Computed values

* FePdAl<sub>2</sub> (No. 123): GGA-PBEsol volume 12.6 Å³ per atom